Calculated properties

Q: What does DFT (r2SCAN) give for RuO(SO4) (C2/c)?
A: The lattice vibrational entropy at 50 K is 7.0 J/(mol K).

Q: What does DFT (r2SCAN) give for MgCr2B6 (Immm, No. 71)?
A: The formation energy relative to the convex hull is 71 meV/atom.

Q: What does DFT (r2SCAN) give for a Mg2Er contact to AlGaN2(10-10)?
A: The interface energy E_int is -0.97 J/m^2.

Task: estimate the r²SCAN+SOC result for La2MgFe2 (Cmmm, No. 65).
Answer: MAE per unit volume 0.49 MJ/m³, E_MAE 0.19 meV per magnetic atom, magnetocrystalline anisotropy field μ₀H_A 3.2 T, hardness parameter κ 2.06 and upper bound on (BH)_max 29 kJ/m³

Q: What does DFT (r2SCAN) give for IrPd2Pt (P4mm)?
A: The Vzz at the Ir nucleus is 0.77 ×10²¹ V/m², the asymmetry parameter of the electric field gradient at Ir is 0.00, the Ir NQCC (absolute value) is 15.3 MHz, the highest-frequency Ir NQR line is 7.64 MHz, the Vzz at the Pt nucleus is -0.57 ×10²¹ V/m² and the asymmetry parameter of the electric field gradient at Pt is 0.00.

Q: What does DFT (r2SCAN) give for Fe3PtAs8 (P2/m, No. 10)?
A: The average Bader volume of Fe is 11.0 Å3, the average Bader volume of Pt is 18.3 Å3 and the average Bader volume of As is 18.3 Å3.

Q: What does HSE06+SOC give for holes in Cd4Al6O12S (I-43m) (remark: The holes are so heavy that they may hop rather than move in bands, which the calculation assumes)?
A: The 600 K Seebeck coefficient when doped to 1e+18 carriers per cubic centimeter is 883 uV/K, the 600 K Seebeck coefficient when doped to 1e+19 carriers per cubic centimeter is 685 uV/K, the 600 K Seebeck coefficient when doped to 1e+20 carriers per cubic centimeter is 486 uV/K and the 600 K Seebeck coefficient when doped to 1e+21 carriers per cubic centimeter is 287 uV/K.

Task: estimate the r²SCAN+U result for ErCrO4 (I4122, No. 98).
Answer: square root of the c-axis mean-square displacement (MSD) of Er at 298 K 0.061 angstrom, 298 K rms displacement ⟨u_⊥c²⟩^(1/2) of erbium atoms 0.070 angstrom, square root of the c-axis mean-square displacement (MSD) of Cr at 298 K 0.056 angstrom, 298 K rms displacement ⟨u_⊥c²⟩^(1/2) of chromium atoms 0.069 angstrom, square root of the c-axis mean-square displacement (MSD) of O at 298 K 0.082 angstrom and 298 K rms displacement ⟨u_⊥c²⟩^(1/2) of oxygen atoms 0.099 angstrom

Task: estimate the DFT (r2SCAN) result for Y2CuAuAl6 (P4mm, No. 99).
Answer: Vzz at the Au nucleus -2.30 ×10²¹ V/m², asymmetry parameter of the electric field gradient at Au 0.00, Au NQCC (absolute value) 30.4 MHz and highest-frequency Au NQR line 15.2 MHz

Task: estimate the r²SCAN with HSE06 band edges result for Sb_Ge in BaGa2Ge2O8 (P21/c, No. 14) (site 4e at 0.44 0.7 0.07, in the growth that favours it most).
Answer: formation energy at the VBM for charge state +1 -1.83 eV, formation energy at the VBM for charge state 0 1.82 eV and formation energy at the VBM for charge state -1 5.49 eV

Q: What does DFT (r2SCAN) give for K(O2)4 (P1, No. 1)?
A: The magnetization is 0.24 T.

Task: estimate the DFT (r2SCAN) result for BiP4O12 (C2/c, No. 15).
Answer: me* at 9° from c 9.5 m_0, electron effective mass along b 36 m_0 and CB effective mass me* at 9° from the a* direction 37 m_0

Task: estimate the r²SCAN+U result for KV(SO4)2 (C2/m, No. 12) (at 300 K).
Answer: median speed of heat-carrying phonons along the lowest-κ direction 1.5 km s⁻¹ and κ-weighted median phonon lifetime for transport along the least conductive direction 2.3 ps

Task: estimate the hybrid DFT (HSE06) result for In_Sn in Zr3Sn2Se8 (C2/m, No. 12) (remark: further charges may be stable).
Answer: (+/-) CTL above the VBM 0.49 eV and (+/-) CTL below the CBM 0.41 eV

Task: estimate the DFT (r2SCAN) result for Sr2BiIrO6 (P21/c).
Answer: D(EF) with spin-orbit interaction 0.18 per eV per atom

Q: What does DFT (r2SCAN) give for the 193Ir Mössbauer spectrum of Mg3IrZn8 (R3m)?
A: The QS(Ir) is -0.11 mm/s, the Vzz at the Ir nucleus is -0.71 ×10²¹ V/m² and the asymmetry parameter of the electric field gradient at Ir is 0.00.